Computed values

Formula  Space group  System  Method  Remark  Result
gallium monoarsenide  -  defect pair of antisite Ga on the As sublattice and an In substitutional on Ga  HSE06  -  binding energy of the complex for ($\mathrm{Ga_{As}}$-$\mathrm{In_{Ga}}$)$^{+1}$ formed from $\mathrm{Ga_{As}}^{+1}$ + $\mathrm{In_{Ga}}^{0}$ (positive means attraction) 0.07 eV; binding energy of the complex for ($\mathrm{Ga_{As}}$-$\mathrm{In_{Ga}}$)$^{0}$ formed from $\mathrm{Ga_{As}}^{0}$ + $\mathrm{In_{Ga}}^{0}$ (positive means attraction) 0.16 eV; binding energy of the complex for ($\mathrm{Ga_{As}}$-$\mathrm{In_{Ga}}$)$^{-1}$ formed from $\mathrm{Ga_{As}}^{-1}$ + $\mathrm{In_{Ga}}^{0}$ (positive means attraction) 0.09 eV; binding energy of the complex for ($\mathrm{Ga_{As}}$-$\mathrm{In_{Ga}}$)$^{-2}$ formed from $\mathrm{Ga_{As}}^{-2}$ + $\mathrm{In_{Ga}}^{0}$ (positive means attraction) -0.11 eV
HfZrO4  Pc  Al on Hf's site next to Y on Zr's site, an ordered alloy  HSE06  the host may rearrange around Al_Hf–Y_Zr(0)  binding energy of the complex for neutral pair from neutral constituents (positive means attraction) 1.33 eV
bixbyite diindium trioxide  Ia-3, no. 206  defect pair of a C substitutional on O and interstitial H  HSE06  -  binding energy of the complex for ($\mathrm{C_{O}}$-$\mathrm{H_{i}}$)$^{+1}$ formed from $\mathrm{C_{O}}^{+2}$ + $\mathrm{H_{i}}^{+1}$ + 2 e⁻ (positive means attraction) 0.75 eV; binding energy of the complex for ($\mathrm{C_{O}}$-$\mathrm{H_{i}}$)$^{-1}$ formed from $\mathrm{C_{O}}^{+2}$ + $\mathrm{H_{i}}^{+1}$ + 4 e⁻ (positive means attraction) 1.03 eV
gallium(III) antimonide  -  defect pair of a Zn substitutional on Ga and the Ga vacancy  HSE06  the host may rearrange around Zn_Ga–v_Ga(0)  binding energy of the complex for ($\mathrm{Zn_{Ga}}$-$\mathrm{V_{Ga}}$)$^{0}$ formed from $\mathrm{Zn_{Ga}}^{-1}$ + $\mathrm{V_{Ga}}^{-1}$ + 2 h⁺ (positive means attraction) 0.33 eV
ferroelectric orthorhombic hafnium(IV) oxide  -  defect pair of a Ta substitutional on Hf and a Zr substitutional on Hf  PBE0  some electrons of Ta_Hf–Zr_Hf(-4) may be the host's own; some electrons of Ta_Hf(-4) may be the host's own  binding energy of the complex for ($\mathrm{Ta_{Hf}}$-$\mathrm{Zr_{Hf}}$)$^{-4}$ formed from $\mathrm{Ta_{Hf}}^{-4}$ + $\mathrm{Zr_{Hf}}^{0}$ (positive means attraction) 0.20 eV
indium gallium zinc oxide  P2/m, no. 10  defect pair of a Hf substitutional on In and a W substitutional on In, modeled as an ordered alloy  HSE06  -  binding energy of the complex for n-type limit, E$_{F}$ = E$_{c}$ (positive means attraction) -0.15 eV; binding energy of the complex for neutral pair from neutral constituents (positive means attraction) -0.15 eV
β-trisilicon tetranitride  -  defect pair of a Ge substitutional on Si and a Ti substitutional on Si  PBE0  -  binding energy of the complex for ($\mathrm{Ge_{Si}}$-$\mathrm{Ti_{Si}}$)$^{0}$ formed from $\mathrm{Ge_{Si}}^{0}$ + $\mathrm{Ti_{Si}}^{0}$ (positive means attraction) -0.02 eV; binding energy of the complex for ($\mathrm{Ge_{Si}}$-$\mathrm{Ti_{Si}}$)$^{-1}$ formed from $\mathrm{Ge_{Si}}^{0}$ + $\mathrm{Ti_{Si}}^{-1}$ (positive means attraction) -0.05 eV
monoclinic ZrO2  P21/c  Al on Zr's site next to Mg on Zr's site  HSE06  the host may rearrange around Al_Zr–Mg_Zr(0)  binding energy of the complex for ($\mathrm{Al_{Zr}}$-$\mathrm{Mg_{Zr}}$)$^{0}$ formed from $\mathrm{Al_{Zr}}^{0}$ + $\mathrm{Mg_{Zr}}^{0}$ (positive means attraction) 1.18 eV
β-gallium sesquioxide  -  defect pair of an Al substitutional on Ga and a C substitutional on O  HSE06  Al_Ga–C_O(+4) has rearranged away from the named sites  binding energy of the complex for ($\mathrm{Al_{Ga}}$-$\mathrm{C_{O}}$)$^{+4}$ formed from $\mathrm{Al_{Ga}}^{0}$ + $\mathrm{C_{O}}^{+4}$ (positive means attraction) -0.18 eV
hafnium(IV) silicate  I4$_{1}$/amd, no. 141  defect pair of a F substitutional on O and a P substitutional on Si  r²SCAN  the host may rearrange around F_O(-1); some electrons of P_Si(-3) may be the host's own  binding energy of the complex for ($\mathrm{F_{O}}$-$\mathrm{P_{Si}}$)$^{-4}$ formed from $\mathrm{F_{O}}^{-1}$ + $\mathrm{P_{Si}}^{-3}$ (positive means attraction) 1.64 eV
corundum (aluminum(III) oxide)  -  defect pair of a C substitutional on Al and a La substitutional on Al  PBE0  -  binding energy of the complex for ($\mathrm{C_{Al}}$-$\mathrm{La_{Al}}$)$^{+2}$ formed from $\mathrm{C_{Al}}^{+1}$ + $\mathrm{La_{Al}}^{+1}$ (positive means attraction) 1.08 eV; binding energy of the complex for ($\mathrm{C_{Al}}$-$\mathrm{La_{Al}}$)$^{+1}$ formed from $\mathrm{C_{Al}}^{+1}$ + $\mathrm{La_{Al}}^{0}$ (positive means attraction) 0.74 eV; binding energy of the complex for ($\mathrm{C_{Al}}$-$\mathrm{La_{Al}}$)$^{0}$ formed from $\mathrm{C_{Al}}^{0}$ + $\mathrm{La_{Al}}^{0}$ (positive means attraction) 0.98 eV; binding energy of the complex for ($\mathrm{C_{Al}}$-$\mathrm{La_{Al}}$)$^{-1}$ formed from $\mathrm{C_{Al}}^{-1}$ + $\mathrm{La_{Al}}^{0}$ (positive means attraction) 0.89 eV
elemental silicon  -  defect pair of an In substitutional and a S substitutional  HSE06  -  binding energy of the complex for p-type limit, E$_{F}$ = E$_{v}$ (positive means attraction) 1.62 eV; binding energy of the complex for E$_{F}$ = E$_{v}$ + E$_{g}$/2 (positive means attraction) 1.72 eV; binding energy of the complex for n-type limit, E$_{F}$ = E$_{c}$ (positive means attraction) 1.11 eV; binding energy of the complex for neutral pair from neutral constituents (positive means attraction) 2.12 eV
rutile GeO2  P42/mnm  Si on Ge's site next to interstitial H  HSE06  -  binding energy of the complex for ($\mathrm{Si_{Ge}}$-$\mathrm{H_{i}}$)$^{+1}$ formed from $\mathrm{Si_{Ge}}^{0}$ + $\mathrm{H_{i}}^{+1}$ (positive means attraction) 0.14 eV
wurtzite AlN  P63mc  Si on Al's site next to a vacancy of N  HSE06  -  binding energy of the complex for ($\mathrm{Si_{Al}}$-$\mathrm{V_{N}}$)$^{+2}$ formed from $\mathrm{Si_{Al}}^{+1}$ + $\mathrm{V_{N}}^{+1}$ (positive means attraction) -0.92 eV; binding energy of the complex for ($\mathrm{Si_{Al}}$-$\mathrm{V_{N}}$)$^{+1}$ formed from $\mathrm{Si_{Al}}^{+1}$ + $\mathrm{V_{N}}^{0}$ (positive means attraction) 0.17 eV; binding energy of the complex for ($\mathrm{Si_{Al}}$-$\mathrm{V_{N}}$)$^{0}$ formed from $\mathrm{Si_{Al}}^{+1}$ + $\mathrm{V_{N}}^{-1}$ (positive means attraction) 1.24 eV; binding energy of the complex for ($\mathrm{Si_{Al}}$-$\mathrm{V_{N}}$)$^{-1}$ formed from $\mathrm{Si_{Al}}^{+1}$ + $\mathrm{V_{N}}^{-2}$ (positive means attraction) 1.86 eV; binding energy of the complex for ($\mathrm{Si_{Al}}$-$\mathrm{V_{N}}$)$^{-3}$ formed from $\mathrm{Si_{Al}}^{-1}$ + $\mathrm{V_{N}}^{-2}$ (positive means attraction) 2.58 eV
zincblende SiGe  F-43m, no. 216  defect pair of an As substitutional on Si and a Ga substitutional on Si, modeled as an ordered alloy  HSE06  As_Si–Ga_Si(0) can rearrange into a lower defect  binding energy of the complex for ($\mathrm{As_{Si}}$-$\mathrm{Ga_{Si}}$)$^{0}$ formed from $\mathrm{As_{Si}}^{+1}$ + $\mathrm{Ga_{Si}}^{-1}$ (positive means attraction) 0.29 eV
sphalerite (zinc monosulfide)  -  defect pair of an Ag substitutional on Zn and the S vacancy  HSE06  -  binding energy of the complex for ($\mathrm{Ag_{Zn}}$-$\mathrm{V_{S}}$)$^{+1}$ formed from $\mathrm{Ag_{Zn}}^{-1}$ + $\mathrm{V_{S}}^{+2}$ (positive means attraction) 1.31 eV; binding energy of the complex for ($\mathrm{Ag_{Zn}}$-$\mathrm{V_{S}}$)$^{-1}$ formed from $\mathrm{Ag_{Zn}}^{-1}$ + $\mathrm{V_{S}}^{0}$ (positive means attraction) 1.45 eV